{"compound": "Nd(BF4)3", "space_group": "P63/m, #176", "method": "DFT-r2SCAN", "closest B–F contact distance [angstrom]": 1.33, "closest Nd–F contact distance [angstrom]": 2.40}
{"compound": "radium lanthanum manganese oxide (Ra2La2Mn4O11)", "space_group": "Cmmm, #65", "method": "r²SCAN+U", "electron density-of-states effective mass [m0]": 1.3, "conduction band effective density of states Nc at room temperature [per cm³]": 3.9e+19, "energy of the next same-spin conduction band above the lowest conduction band [eV]": 0.22, "effective hole mass [m0]": 0.84, "valence band DOS mass [m0]": 5.0, "Nv at room temperature [per cm³]": 2.8e+20}
{"compound": "potassium barium neptunium oxide (K2Ba2NpO6)", "space_group": "C2/m, #12", "method": "DFT-r2SCAN", "electron density-of-states effective mass [m0]": 4.1, "conduction band effective density of states Nc at room temperature [per cm³]": 2.1e+20, "energy of the next same-spin conduction band above the lowest conduction band [eV]": 0.00, "energy of the opposite-spin conduction band minimum above the CBM [eV]": 0.10, "valence band DOS mass [m0]": 25, "Nv at room temperature [per cm³]": 3.2e+21}
{"compound": "barium strontium gold silicide (BaSrAuSi3)", "space_group": "Fmmm, #69", "method": "DFT-r2SCAN", "formation energy from the elements [eV/atom]": -0.7}
{"compound": "KInSnCl6", "space_group": "P312", "method": "r²SCAN+rVV10", "absolute value of the nuclear quadrupole coupling constant of chlorine [MHz]": 19.3, "highest pure quadrupole resonance frequency of chlorine [MHz]": 10.7}
{"compound": "magnesium palladium antimonide (Mg5Pd6Sb)", "space_group": "Cmmm, #65", "method": "DFT-r2SCAN", "Vzz(Sb) [×10²¹ V/m²]": 2.38, "asymmetry parameter of the electric field gradient at Sb": 0.43, "absolute value of the nuclear quadrupole coupling constant of antimony [MHz]": 31.2, "highest pure quadrupole resonance frequency of antimony [MHz]": 9.05}
{"compound": "nickel gold selenide (NiAuSe2)", "space_group": "R-3m, #166", "method": "DFT-r2SCAN", "formation energy from the elements [eV/atom]": -0.2}
{"compound": "Ag2CuF4", "space_group": "C2/m", "method": "DFT-r2SCAN", "computed dE_g^dir/d ln V [eV]": 0.03, "logarithmic volume derivative of the magnetic moment": 0.04, "bulk modulus under hydrostatic loading [GPa]": 54.1}
{"compound": "RaPtCm2O5", "space_group": "P4/mbm, #127", "method": "DFT-r2SCAN", "computed minimum direct band gap [eV]": 2.93}
{"compound": "thallium manganese bromide (Tl6MnBr8)", "space_group": "Fm-3m, #225", "method": "r²SCAN+U+rVV10", "Vzz(Tl) [×10²¹ V/m²]": 6.93, "asymmetry parameter of the electric field gradient at Tl": 0.44, "Vzz(Mn) [×10²¹ V/m²]": 0.00}
{"compound": "rubidium palladium sulfide (Rb2Pd3S4)", "space_group": "Fmmm, #69", "method": "DFT-r2SCAN", "K/G": 2.47, "vl [km s⁻¹]": 2.99, "transverse sound velocity [km s⁻¹]": 1.53, "average speed of sound [km s⁻¹]": 1.71, "Debye temperature [K]": 174, "amorphous limit of the lattice thermal conductivity [W/(m·K)]": 0.39}
{"compound": "zirconium titanium arsenide (ZrTiAs2)", "space_group": "P63mc, #186", "method": "DFT-r2SCAN", "electronic density of states at the Fermi level N(EF) [per eV per atom]": 0.41}